Zn$_2$CuMgSe$_4$ [I$\bar{4}$2m, #121], +2% uniaxial strain along [100], other dimensions held; AM05; near-Fermi-level density of states (DOS, window half-width ≈ 0.2 eV): 0.666 states/eV per atom
ZrSeTe [P6$_3$mc, #186]; r2SCAN+D3(BJ); near-Fermi-level density of states (DOS, window half-width ≈ 0.2 eV): 0.140 states/eV per atom